Computed values

compound	space group	case	method	result	measured
gallium nitride (GaN)	-	+1% biaxial strain in the (0001) plane	PBEsol	direction-averaged hole mass m_h (harmonic mean) 0.339 mₑ; strain energy per atom 2.758 meV atom⁻¹; average in-plane stress (tensile positive) 4.093 GPa	unstrained GaN (P63mc): hole mass = 0.6 m_e (300 K)
anatase-type tin dioxide	-	-4.5% biaxial strain in the (100) plane, other dimensions held	HSE06@PBE	computed band gap 4.13 eV	unstrained SnO2 (phase not stated): band gap = 3.5 eV (before swift heavy ion irradiation)
ordered W₀.₇₅Mo₀.₂₅Si₂	C2/m	at 4 GPa	optB88-vdW	mean density of states in a window of roughly ±0.4 eV centred on E_F 0.126 states/eV per atom	-
ordered Ge₀.₂₅Si₀.₇₅	P3m1	-2.4% biaxial strain in the (0001) plane	RPBE	strain energy per atom 16.21 meV atom⁻¹; average in-plane stress (tensile positive) -5.166 GPa	-